| Compound | Space group | Functional | Bulk modulus [GPa] |
|---|---|---|---|
| Ru3RhN | Pm-3m | PBE | 281 |